Calculated properties

- amorphous InGaZnO4 of low density (5.24 g/cm³), O atom (bonded to 1 In, 1 Ga and 2 Zn; 3.95 Å from the defect) at an O vacancy holding one H (charge -1; as H on metal; the missing O was bonded to 1 Ga and 2 Zn; nearest metals Zn at 1.3 Å, Zn at 1.6 Å, Ga at 1.7 Å, In at 3.1 Å and Zn at 3.5 Å): HSE06 on r²SCAN geometries (remark: such values missed their lab check; a learned potential made the glass; metals trap two of the electrons, and in HSE06 such forms are almost never as stable as charge +1) ¹⁷O NMR quadrupolar coupling parameter C_Q -4.01 MHz